DFT results

InCu7O4 [P2/m] by SevenNet-0+D3(BJ) (machine-learned potential) (remark: doubtful: it relaxed to a cell whose proportions differ from the given one's by over 8%; without LO-TO splitting) => highest-frequency Γ mode without LO–TO splitting 727 cm^-1
cubic AgCu$_{2}$Sn [#216], under 16 GPa by PBE => electronic DOS in a window of about ±0.2 eV centered on the Fermi energy 0.196 states/eV per atom, ⟨v$_{F}$⟩ 13.28 10⁵ m/s
Ga$_{2}$SeTe$_{2}$, 2D sheet, constrained to the Sb$_{2}$SeTe$_{2}$ lattice by PET-OMAD-S (machine-learned potential) => min. optical phonon freq. at Γ (imag. as negative) -108.7 cm^-1
rhombohedral In$_{2}$GaAlO$_{6}$ [#146] by MACE-MPA-0 (machine-learned potential) (remark: without LO-TO splitting) => highest-frequency Γ mode without LO–TO splitting 628 cm^-1
iron selenide, 2D sheet by PBE (remark: doubtful) => min. optical phonon freq. at Γ (imag. as negative) 143.3 cm^-1
orthorhombic Cr$_{3}$GaB$_{4}$ [#47], +3.6% (001) biaxial strain by PBEsol => V/N 9.0 Å³ per atom
tetragonal PbCdS$_{2}$ [#123] by PBEsol => crystallographic density D$_{x}$ 7.010 g/cm3, mean distance to the closest neighbouring atom 2.827 Å, lattice parameter a 4.010 Å, lattice parameter c 5.654 Å, mean bond length between the S site and its 6 nearest neighbours 2.832 Å
arsenic triiodide, 2D sheet by WC => calculated electronic band gap 2.24 eV
A15 V$_{3}$Ge, constrained to the V$_{3}$Si lattice by MS2 => magnetization M 0.10 μB/atom
Ti4VCN4 [R3m] by LAK => electronic DOS in a window of about ±0.2 eV centered on the Fermi energy 0.457 states/eV per atom
Sc4Ga3BN8 [Pm], at 3 GPa by PBE => maximum first-shell Ga–neighbour separation r$_{max}$ 2.112 Å, ΔV/V -2.069 %
orthorhombic ordered NiSi$_{0.5}$Ge$_{0.5}$ [#26] by PBE => ΔH$_{f}$ -0.39 eV atom⁻¹
NbW2Mo3 [C2/m] by PET-MAD-S 1.6 (machine-learned potential) => ΔH$_{f}$ -0.03 eV atom⁻¹
rhombohedral CoNi$_{4}$Si$_{10}$ [#166], uniaxial [0001] strain of -2.25%, laterally clamped by MACE-MPA-0 (machine-learned potential) => ΔE vs. the undeformed cell 6.106 meV/atom, applied uniaxial stress (σ > 0 for tension) -6.843 GPa
orthorhombic Ta$_{2}$VRu$_{3}$Si$_{3}$ [#38] by PBEsol => electronic DOS in a window of about ±0.2 eV centered on the Fermi energy 0.750 states/eV per atom, spin polarization around the Fermi energy 2.13 %, maximum local spin moment 0.275 μ_B
hexagonal Na$_{5}$Ni$_{9}$As$_{7}$ [#174] by PBE => maximum local spin moment 0.000 μ_B
hexagonal ordered GaSe$_{0.5}$S$_{0.5}$ [#187] by PBE+D3 => V/N 23.9 Å³ per atom
trigonal Hg$_{3}$Zn$_{3}$SeTe$_{5}$ [#156] by MACE-MPA-0+D3(BJ) (machine-learned potential) => ΔH$_{f}$ -0.23 eV atom⁻¹
tetragonal Ba$_{2}$ZrPbO$_{6}$ [#123], +1.5% (001) biaxial strain by PBE => strain along the (001) plane normal -0.812 %
monoclinic TaNb$_{3}$As$_{2}$N$_{2}$ [#8] by PBEsol => V/N 13.9 Å³ per atom
cubic Mg$_{2}$Sb [#225] by SevenNet-0 (machine-learned potential) => bulk modulus B 36 GPa
monoclinic NaLiNi$_{2}$O$_{4}$ [#12] by PBE (remark: doubtful) => lattice parameter c 5.377 Å
monoclinic ordered Si$_{0.5}$Ge$_{0.5}$ [#6], +1% (001) biaxial strain by PBEsol => calculated electronic band gap 0.19 eV [expt.: Si0.5Ge0.5 (alloy, amorphous): optical gap = 1.43 eV (film, hydrogenated a-Si,Ge:H, about 50 at.% Ge, magnetron sputtered, Tauc plot)]
orthorhombic VTa$_{3}$Si$_{4}$ [#25] by LDA => ΔH$_{f}$ -0.35 eV atom⁻¹